Calculated properties

[PBEsol (partly with r²SCAN force constants) + T-matrix] 4H-SiC, Li replacing C (LiC), 4H phase, k site of the C sublattice, net charge +1, off-center relaxation of Li to a vacancy–interstitial-type geometry (remark: not checked against measurements; the defect's scattering is probably a little low; a charged defect's resonance can depend on the cell's size; from a small supercell, whose images affect the defect strongly; sensitive to a small gap between the defect's levels): lowest resonant phonon-scattering frequency (sharp or broad, from the scattering phase shifts) = 4.8 THz
[HSE06 (partly with r²SCAN force constants) + T-matrix] wurtzite BeO (space group P63mc), As on O's site, charge -1 (remark: not checked against measurements; the defect's scattering is probably a little low; a charged defect's resonance can depend on the cell's size; the change in the bonds probably reaches beyond the atoms calculated): lowest resonant phonon-scattering frequency (sharp or broad, from the scattering phase shifts) = 5.4 THz
[PBEsol (partly with r²SCAN force constants) + T-matrix] zinc indium gallium oxide (ZnInGaO4) (space group R3m, rhombohedral), Mn replacing In (MnIn), ordered configuration, +1 charge state, 3 unpaired spins (remark: not checked against measurements; the defect's scattering is probably a little low; a charged defect's resonance can depend on the cell's size; leaves out scattering by the defect's spin or reorientation; the change in the bonds probably reaches beyond the atoms calculated; the real, disordered material conducts heat much less well): lowest resonant phonon-scattering frequency (sharp or broad, from the scattering phase shifts) = 2.4 THz